First-principles data

compound  symmetry  case  theory  result
AuIn3Te5  C222  -  hybrid DFT (HSE06)  calculated E_g (direct) 0.62 eV; calculated E_g (with SOC) 0.46 eV
orthorhombic Ca1 Co1 O3  Pnma  (1 0 0)-oriented surface  DFT (r2SCAN)  specific surface energy 0.8 J m⁻²
monoclinic ordered InSe0.25S0.75  Pm  -  r²SCAN+rVV10  ΔH_f -0.7 eV/atom
tetragonal Ag1 Ni2 O12 Pb2 V3  I41/acd  temperature: 300  Boltzmann equation in r²SCAN+U  mean fractional phonon linewidth ⟨Γ/ω⟩ at T = 300 K from r²SCAN+U 4.2 %; off-diagonal share of the phonon thermal conductivity at 300 K (Hubbard-corrected r2SCAN) 50 %
tetragonal H4 Li1 Y1  I41/a  (2 1 3)-oriented surface  DFT (r2SCAN)  specific surface energy 0.7 J m⁻²
rhombohedral Al14 Ge1 Ta2 Zn3  R-3m  -  DFT (PBEsol)  ρ 5.27 g/cm^3; signed distance to the hull of all other phases (positive above) 103 meV/atom; density of states at the Fermi level 0.40 per eV per atom
rhombohedral As1 I1 Te1  R3m  -  HSE06+D3  magnetic moment per atom 0.0 Bohr magnetons per atom
rhombohedral Al1 Hf1 Te3  R-3  -  DFT (r2SCAN)  mean atomic volume 32 Å3/atom